First-principles data

Formula	System	Functional	Remark	Result
gas-phase dissociative electron attachment e⁻ + ScCp2H → ScCp2⁻ + H	-	r2SCAN-D4//ωB97X-D3(BJ)	not checked against measurements; a ground state's spin is unsure	thermochemical threshold energy at 0 K 2.59 eV
α-cristobalite SiO<sub>2</sub>(101) with a single-silanol density of 4.9 nm⁻²	band of the free O-H stretch of hydrogen-bonded OH2 bonded to La (one mode per cell) at the reacting site after the step La-O-H* + Hf(NMe2)4 → La-O-Hf(NMe2)3* + HNMe2 (earlier: LaCp3 binds at O-H and loses Cp as CpH, then H2O replaces the grafted group's Cp with OH, releasing CpH (twice)), A<sub>cell</sub> = 1.6 nm²	PBEsol	not checked against measurements; another conformer than in r2SCAN+rVV10; other bonds also changed, which the equation doesn't show; the product may have lower forms; rough, from few k-points	infrared intensity (per cell, summed over both in-plane directions) 51 km/mol
near-interfacial V_Si center in a HfSiO<sub>4</sub>-on-Si(001) stack	Si side of interface 1 (upper Si(001) face adjoining HfSiO<sub>4</sub>), depth 1.8 Å, site with 4 Si neighbors	HSE06	one site in one model; a metastable level; a nearby site is lower; a lower state of another sort isn't counted; the defect moves or rebonds away from this site; its rebonding leaves an atom further out short of a bond; not converged with the cell's size; this method missed its lab check; includes rebonding	vertical level above valence band of Si (charge -1 to -2) 1.22 eV; relaxation energy after the vertical transition (charge -1 to -2) 0.36 eV; vertical level above valence band of Si (charge -2 to -1) 0.46 eV; relaxation energy after the vertical transition (charge -2 to -1) 0.41 eV; mass-weighted displacement ΔQ between the charge states (-1/-2) 3.3 amu^½ Å
a-InGaO (In:Ga = 2:1)	O atom (neighbours Ga at 1.84 Å (which has 4 O), Ga at 1.92 Å (4 O), In at 2.18 Å (5 O); 3.68 Å from the defect) at an O vacancy holding one H (charge +1; as H on metal; the missing O was bonded to 1 In and 2 Ga; nearest metals In at 1.6 Å, Ga at 1.9 Å, Ga at 3.2 Å, In at 3.2 Å and Ga at 3.3 Å)	r2SCAN	not checked against measurements; a learned potential made the glass; includes a lasting rearrangement of the glass; without the cell's charged background, about 0.2 eV higher per unit of positive charge; with the core hole its sign may differ	initial-state O 1s binding-energy shift (relative to its element's mean in the defect-free film) 0.30 eV; initial-state O 1s binding-energy shift (relative to the same atom without the defect) -0.57 eV